Calculations on the Al₀.₅Ga₀.₅As₀.₄₃₇₅P₀.₅₆₂₅/Zn₀.₁₂₅Cd₀.₂₅Mg₀.₆₂₅S interface, coherently strained to (110)-oriented Ge with HSE06+SOC (remark: this method failed a lab check: barrier for electrons) yield a CBO (Zn₀.₁₂₅Cd₀.₂₅Mg₀.₆₂₅S relative to Al₀.₅Ga₀.₅As₀.₄₃₇₅P₀.₅₆₂₅) of -0.291 eV.
With HSE06+SOC, we obtain for the AlAs₁₋ₓSbₓ (x = 0.625)/InₓAl₁₋ₓAs (x = 0.375) interface, coherently strained to (001)-oriented InP a CBO (In₀.₃₇₅Al₀.₆₂₅As relative to AlAs₀.₃₇₅Sb₀.₆₂₅) of -0.232 eV, a VBO (AlAs₀.₃₇₅Sb₀.₆₂₅ relative to In₀.₃₇₅Al₀.₆₂₅As) of 0.429 eV, a computed energy gap of AlAs₀.₃₇₅Sb₀.₆₂₅ of 1.414 eV and a computed energy gap of In₀.₃₇₅Al₀.₆₂₅As of 1.611 eV.
With HSE06+SOC, we obtain for the Hg₀.₀₆₂₅Zn₀.₉₃₇₅S₀.₁₈₇₅Se₀.₈₁₂₅/Zn₀.₁₂₅Mg₀.₈₇₅S₀.₈₇₅Se₀.₁₂₅ interface, coherently strained to (001)-oriented GaAs a CBO (Zn₀.₁₂₅Mg₀.₈₇₅S₀.₈₇₅Se₀.₁₂₅ relative to Hg₀.₀₆₂₅Zn₀.₉₃₇₅S₀.₁₈₇₅Se₀.₈₁₂₅) of 0.607 eV, a VBO (Hg₀.₀₆₂₅Zn₀.₉₃₇₅S₀.₁₈₇₅Se₀.₈₁₂₅ relative to Zn₀.₁₂₅Mg₀.₈₇₅S₀.₈₇₅Se₀.₁₂₅) of 1.226 eV, a computed energy gap of Hg₀.₀₆₂₅Zn₀.₉₃₇₅S₀.₁₈₇₅Se₀.₈₁₂₅ of 2.187 eV and a computed energy gap of Zn₀.₁₂₅Mg₀.₈₇₅S₀.₈₇₅Se₀.₁₂₅ of 4.020 eV.
Calculations on the Al₀.₁₂₅Ga₀.₈₇₅As₀.₆₈₇₅P₀.₃₁₂₅/GaAs interface, coherently strained to (001)-oriented GaAs with HSE06+SOC yield a CBO (GaAs relative to Al₀.₁₂₅Ga₀.₈₇₅As₀.₆₈₇₅P₀.₃₁₂₅) of -0.232 eV, a VBO (Al₀.₁₂₅Ga₀.₈₇₅As₀.₆₈₇₅P₀.₃₁₂₅ relative to GaAs) of -0.157 eV, a computed energy gap of Al₀.₁₂₅Ga₀.₈₇₅As₀.₆₈₇₅P₀.₃₁₂₅ of 1.693 eV and a computed energy gap of GaAs of 1.304 eV.